Computed values

Crystal  Symmetry  System  Theory  Remark  Surface energy [J m-2]
ordered In0.6Al0.4As  R3m  (11-20) facet, slab thickness = 8.4 Å  r²SCAN+rVV10  doubtful: it includes the strain energy of another functional's geometry  0.7